DFT results

compound, space group, system, method, Bader charge of one Si atom 3.4 Å from the defect center [e], Bader charge of one O atom 3.4 Å from the defect center [e], Bader charge of one O atom 3.5 Å from the defect center [e], mean Bader charge per atom for 2 O atoms lying 3.7 Å from the defect center [e], Bader charge of one O atom 4.0 Å from the defect center [e], Bader charge of one Si atom 4.3 Å from the defect center [e]
α-quartz SiO2, P3221, "F on O's site next to interstitial H, charge 0", r2SCAN, 3.24, -1.62, -1.61, -1.62, -1.62, 3.23